* amorphous In-Ga-Zn oxide (In:Ga:Zn = 3:1:1), O atom (neighbours Ga at 1.90 Å (which has 5 O), In at 2.01 Å (4 O), In at 2.03 Å (5 O); 2.67 Å from the defect) at an O vacancy (charge 0; the missing O was bonded to 4 In; nearest metals In at 1.9 Å, In at 2.3 Å, In at 2.6 Å, In at 2.6 Å and In at 2.8 Å): HSE06 on r2SCAN geometries (remark: such values missed their lab check; a learned potential made the glass; it may ionize in a larger cell) C_Q(¹⁷O) 5.94 MHz, EFG asymmetry parameter η 0.23
* the gas-phase insertion SnCl4 + SiHCl → Sn(SiHCl2)Cl3: r2SCAN-D4//ωB97X-D3(BJ) enthalpy of reaction at 298 K -253.2 kJ/mol
* one rhodium atom incorporated on the niobium sublattice of NbSi2 at 4.1 Å below the silicon-terminated (10-12) face: RPBE on rescaled rev-vdW-DF2 geometries (remark: the same calculation in rev-vdW-DF2 missed its lab check on pure metals) E_f(Rh_Nb) with respect to solid Rh and Nb 0.82 eV
* Pca2₁ Hf0.5Zr0.5O2 with an uncompensated oxygen-vacancy concentration of 1.56% of the O sublattice, biaxially strained (0%) (001) film, single Hf16Zr16O63 SQS, coherent polarization reversal by exchange of the polar and nonpolar spacer layers: LDA (remark: not checked against measurements) energy barrier for polarization reversal 60.2 meV per formula unit, end-point energy difference of the switching path (final minus initial) at fixed dopant arrangement 7.0 meV per formula unit, half the switched polarization along c 57.2 μC/cm2
* alpha-alumina [R-3c], vacancy–La complex (V_{O}–La_{Al}), spin magnetic moments of 1 and 0 μB in charge states -1 and -2, respectively: DD-r2SCAN (remark: the spin is unsure; a lower electronic state was found; such values missed their lab check) emission bandwidth at 0 K for hole capture by a center of charge -2 0.67 eV
* amorphous In-Zn oxide (In:Zn = 1:3), O atom (bonded to 4 Zn; 3.66 Å from the defect) at interstitial H (charge +1; as a hydroxyl; nearest metals Zn at 2.4 Å, Zn at 2.4 Å, Zn at 2.6 Å, In at 2.6 Å and In at 2.9 Å): HSE06 on r2SCAN geometries (remark: such values missed their lab check; a learned potential made the glass) C_Q(¹⁷O) -2.15 MHz
* Ga vacancy with added 3 H near the interface of Al2O3 on GaN(0001), 3.4 Å deep in GaN, interface 1, Ga-face (0001) GaN/Al2O3: HISS (remark: one site in one model; a metastable level in HSE06; the same calculation in HSE06 missed its lab check) ε(+2/+1) − E_VBM, GaN 1.00 eV
* second reaction intermediate in the oxidation of the Ge–Si bond of a GeH(OH)2-SiH3 cluster (model of SiGe) by H2SO5 in water, 3 further explicit waters, etchant at 1 mol/L, its parts already together, multistep oxidation; at this point: with the bond broken and nothing in its place: B3LYP-D4/C-PCM length of the Ge–Si bond to the leaving group 4.248 Å